The reaction O-H* + LaCp3 → O-La(C5H5)2* + CpH (LaCp3 = tris(cyclopentadienyl)lanthanum) on amorphous SiO2 film surface with an areal OH density of 4.1/nm² (in-plane cell area 1.45 nm², pressure of the gas 10 Pa) was studied in transition-state theory on HSE06-D3(BJ)//r²SCAN+rVV10 (remark: not checked against measurements; one patch of a glass that a learned potential made; the slab has a lower form), where its Arrhenius desorption energy E_des of the gaseous product, T = 250 °C equals 0.51 eV and its log10 k in s⁻¹ for the product desorption step at 250 °C equals 11.8.
Within r²SCAN-D4//ωB97X-D3(BJ), the gas-phase dissociative ionization e⁻ + AlPhCl2 → AlPhCl + Cl⁺ + 2 e⁻ (remark: not checked against measurements) is found to have a 0 K thermochemical limit for the reaction of 18.08 eV.
Ba on Ga's site in beta-Ga2O3 [C2/m] (on the 4i site with 4 O neighbours at a mean 1.85 Å) was studied in DD-RSH-CAM (remark: a further charge may be stable; this method missed its lab check), where its most positive thermodynamically stable charge state equals 2 e and its lowest stable charge state q equals -1 e.
Within r²SCAN, an O atom (bonded to 1 In and 2 Zn; 3.50 Å from the defect) at interstitial H (charge -1; as H on metal; nearest metals Zn at 1.6 Å, Zn at 1.7 Å, Zn at 2.5 Å, Zn at 2.9 Å and Zn at 3.1 Å) in InGaZnO4 in a low-density amorphous state at 5.53 g/cm³ (remark: not checked against measurements; a learned potential made the glass; usually not the lowest form at this charge; includes a lasting rearrangement of the glass; without the cell's charged background, about 0.2 eV higher per unit of positive charge; with the core hole its sign may differ) is found to have an O 1s binding energy shift in the initial-state approximation, relative to the O mean in the pristine film of -0.35 eV and an initial-state O 1s core-level binding energy shift relative to the same atom in the defect-free structure of 0.05 eV.
Within rev-vdW-DF2, *CH3CH(CH2)CH3 → *CH3C(CH2)CH3 + *H on RuAl(100) (Al-terminated) (remark: this method missed its lab check) is found to have a reaction barrier measured from the adsorbed reactant of 0.93 eV.
Na on B's site in zinc-blende BP [F-43m] was studied in r²SCAN with HSE06 band edges (remark: not converged with the cell's size), where its ZPL energy for electron capture by the +1 charge state equals 1.28 eV, its relaxation energy for electron capture in charge state +1 equals 0.08 eV, its average phonon energy ⟨ħω⟩ for electron trapping at a defect of charge +1 equals 71 meV, its lower bound on the HR factor for electron capture at charge +1 equals 1.2, its classical barrier height Eb for radiationless electron capture at defect charge +1 equals 4.29 eV and its PL FWHM (300 K, electron capture, initial charge +1) equals 0.19 eV.
A missing O atom in sapphire (Al2O3) (minimum-energy configuration at every charge state) was studied in HSE (remark: the supercell may bias an open shell's anisotropy; not checked against measurements), where its lowest principal value of the force dipole tensor at defect charge q = +1, Fermi level at the top of the valence band (positive when it dilates the crystal) equals -2.4 eV, its intermediate principal value of the force dipole tensor (elastic dipole, positive for dilation of the crystal) in the +1 charge state, EF at the valence band top equals -0.7 eV and its highest principal component of the elastic dipole tensor, P_max (charge state +1, Fermi level at the valence band maximum, positive for expansion of the host) equals 6.4 eV.
In the lab, ZnO (P63mc) shows a defect level above the valence band of 130 meV (for P, acceptor, P on O site). Within HSE, P on O's site in wurtzite ZnO [P63mc] (in its lowest form at each charge) (remark: not checked against measurements) is found to have a (-/0) level relative to the valence band maximum of 1.81 eV, a pressure dependence of the (0/-1) level above EV, d(ET − EV)/dP of 0 meV/GPa and a pressure dependence of the (0/-1) level depth below EC, d(EC − ET)/dP of 16 meV/GPa.